DFT results

| crystal | case | method | remark | result |
|---|---|---|---|---|
| amorphous indium gallium zinc oxide with an atomic ratio of In:Ga:Zn = 1:3:2 | Zn atom (bonded to 5 O at 1.96 to 2.20 Å), defect-free, melt-quenched sample 8 | r2SCAN with semicore states | such values missed their lab check; a learned potential made the glass | quadrupole coupling C_Q of ⁶⁷Zn -6.0 MHz |
| amorphous InZnO_x (In/Zn = 2/1) | Zn atom (bonded to 4 O; 2.89 Å from the defect) at interstitial H (charge +1; as a hydroxyl; nearest metals In at 2.6 Å, In at 2.6 Å, In at 2.7 Å, Zn at 2.8 Å and Zn at 2.9 Å) | HSE06 on r2SCAN geometries | such values missed their lab check; a learned potential made the glass | quadrupole coupling C_Q of ⁶⁷Zn 29.2 MHz |
| amorphous InZnO_x (In/Zn = 1/2) | Zn atom (bonded to 5 O; 3.63 Å from the defect) at interstitial H (charge +1; as a hydroxyl; nearest metals Zn at 2.5 Å, In at 2.6 Å, Zn at 2.6 Å, Zn at 2.6 Å and In at 3.0 Å) | LAK on r2SCAN geometries | such values missed their lab check; a learned potential made the glass; includes a lasting rearrangement of the glass; the sign means little, as η is near 1 | quadrupole coupling C_Q of ⁶⁷Zn -12.6 MHz |
| amorphous InZnO_x (In/Zn = 1/1) | Zn atom (bonded to 4 O; 3.55 Å from the defect) at an O vacancy holding one H (charge -1; as H on metal; the missing O was bonded to 1 In and 3 Zn; nearest metals Zn at 2.2 Å, Zn at 2.2 Å, Zn at 2.2 Å, In at 2.3 Å and Zn at 2.7 Å) | HSE06 on r2SCAN geometries | such values missed their lab check; a learned potential made the glass; it may ionize in a larger cell; metals trap two of the electrons, and in HSE06 such forms are almost never as stable as charge +1 | quadrupole coupling C_Q of ⁶⁷Zn -32.9 MHz |
| amorphous In-Zn oxide (In:Zn = 1:3) | Zn atom (bonded to 3 O; to 4 O without the defect; 1.85 Å from the defect) at an O vacancy (charge 0; the missing O was bonded to 1 In and 3 Zn; nearest metals In at 1.7 Å, Zn at 1.8 Å, Zn at 2.1 Å, Zn at 2.5 Å and In at 3.3 Å) | HSE06 on r2SCAN geometries | such values missed their lab check; a learned potential made the glass; it may ionize in a larger cell | quadrupole coupling C_Q of ⁶⁷Zn 16.5 MHz |
| amorphous GaZnO_x (Ga/Zn = 1/2) | Zn atom (bonded to 4 O; 2.81 Å from the defect) at interstitial H (charge +1; as a hydroxyl; nearest metals Zn at 2.5 Å, Zn at 2.5 Å, Zn at 2.5 Å, Zn at 2.8 Å and Zn at 2.8 Å) | LAK on r2SCAN geometries | such values missed their lab check; a learned potential made the glass | quadrupole coupling C_Q of ⁶⁷Zn -21.1 MHz |
| amorphous GaZnO_x (Ga/Zn = 1/5) | Zn atom (bonded to 4 O; 3.53 Å from the defect) at interstitial H (charge -1; as H on metal; nearest metals Zn at 1.6 Å, Zn at 1.7 Å, Zn at 2.4 Å, Zn at 2.4 Å and Zn at 3.0 Å) | r2SCAN | such values missed their lab check; a learned potential made the glass; usually not the lowest form at this charge | quadrupole coupling C_Q of ⁶⁷Zn 12.7 MHz; field-gradient asymmetry η 0.48 |
| amorphous indium gallium zinc oxide with an atomic ratio of In:Ga:Zn = 2:1:3 | Zn atom (bonded to 4 O; 2.48 Å from the defect) at interstitial H (charge -1; as H on metal; nearest metals In at 1.8 Å, Zn at 2.4 Å, Zn at 2.5 Å, In at 2.8 Å and Zn at 3.0 Å) | LAK on r2SCAN geometries | such values missed their lab check; a learned potential made the glass; usually not the lowest form at this charge | quadrupole coupling C_Q of ⁶⁷Zn 21.7 MHz |
| amorphous GaZnO_x (Ga/Zn = 1/1) | Zn atom (bonded to 5 O; to 4 O without the defect; 3.48 Å from the defect) at an O vacancy (charge 0; the missing O was bonded to 2 Ga and 1 Zn; nearest metals Zn at 1.5 Å, Ga at 1.6 Å, Ga at 2.5 Å, Zn at 3.0 Å and Ga at 3.3 Å) | HSE06 on r2SCAN geometries | such values missed their lab check; a learned potential made the glass | quadrupole coupling C_Q of ⁶⁷Zn -27.3 MHz |
| amorphous InGaZnO4 | Zn atom (neighbours O at 1.96, 2.08 and 2.12 Å; H at 1.62 Å; nearest metal Zn at 2.88 Å; 1.62 Å from the defect) at an O vacancy with one H 4.0 Å away (charge -1; as H on metal; the missing O was bonded to 1 In, 1 Ga and 1 Zn; the metals nearest to the vacant site are Ga at 1.4 Å, In at 1.7 Å, Zn at 2.2 Å, Zn at 3.3 Å and In at 3.5 Å) | r2SCAN | such values missed their lab check; a learned potential made the glass; metals trap two of the electrons, and in HSE06 such forms are almost never as stable as charge +1 | quadrupole coupling C_Q of ⁶⁷Zn 21.3 MHz; field-gradient asymmetry η 0.12 |
| amorphous InZnO_x (In/Zn = 1/5) | Zn atom (bonded to 4 O; 2.76 Å from the defect) at interstitial H (charge +1; as a hydroxyl; nearest metals Zn at 2.3 Å, Zn at 2.4 Å, Zn at 2.8 Å, Zn at 2.8 Å and Zn at 2.8 Å) | LAK on r2SCAN geometries | such values missed their lab check; a learned potential made the glass | quadrupole coupling C_Q of ⁶⁷Zn 24.4 MHz |